First-principles data

[HSE06+D3(BJ)] digallium pentatelluride in C2/m: mean electron mass = 0.33 m_e
[DFT-LDA] α-zirconium nitride chloride, sheet, 1-layer-thick film: mean electron mass = 0.32 m_e
[vdW-DF-C09] In6TaVO8 in Pmm2: mean electron mass = 0.45 m_e
[r2SCAN meta-GGA] RbLi2AcBi2 in P-3m1: mean electron mass = 0.82 m_e
[r²SCAN+rVV10] PbBiAsO5 in P-1: mean electron mass = 0.57 m_e
[DFT (PBEsol)] Be3HgMg2Te6 in Cm (remark: doubtful): mean electron mass = 0.40 m_e
[HISS+SOC] Ag2CdSiS3Se in Cm: mean electron mass = 0.22 m_e
[BEEF-vdW] Al4NP3 in R3m: mean electron mass = 0.21 m_e